r2SCAN run on MgCd2ZnSb4 [Pc], temperature: 300 finished: c-axis lattice thermal conductivity at 300 K from the Boltzmann transport equation with r2SCAN = 1.36 W/m·K